- β-Si3N4(0001) with 6.0 NH2 and 6.0 NH per nm², N atom (in C4H11NSi; bonded to 2 C and Si) of the adsorbed product of the step N-SiH2(NEt2)* + H → N-SiH2(NEtCHMe)* + H2 (earlier: SiH2(NEt2)2 binds at N-H and loses NEt2 as HNEt2), coverage 0.67 per nm²: HSE06 ΔSCF on r²SCAN+rVV10 geometries (remark: not checked against measurements; the product may have lower forms) core-level N 1s binding-energy shift (relative to N bonded to 2 C and Si in gaseous SiH2(NEt2)2) -0.60 eV